Calculations on Hf3ZrTi2N4 in Cm, #8 with r2SCAN-L (remark: doubtful: it includes the strain energy of another functional's geometry) yield a ΔE_mix vs. C2/m Zr2TiN2 and C2/m Hf2TiN2 of -0.878 meV/atom.

With r2SCAN-L, we obtain for HfZrTiN2 in Cm (remark: doubtful: it includes the strain energy of another functional's geometry) a ΔE_mix vs. C2/m Zr2TiN2 and C2/m Hf2TiN2 of 2.048 meV/atom.